DFT results

PET-OMat-S (machine-learned potential) predicts that Ag2Cu7 (No. 148) has a c44 of 32.50 GPa, a Hill-averaged Poisson ratio of 0.376, a vL (polycrystal) of 4.301 km/s, a transverse elastic wave velocity in the polycrystal of 1.921 km/s and a ΘD (elastic) of 272.8 K.
PBEsol gives CdHg2Zn2Te5 (I-4m2) a c44 of 23.64 GPa, a Hill-averaged Poisson ratio of 0.330, a vL (polycrystal) of 3.174 km/s, a transverse elastic wave velocity in the polycrystal of 1.598 km/s and a ΘD (elastic) of 168.6 K.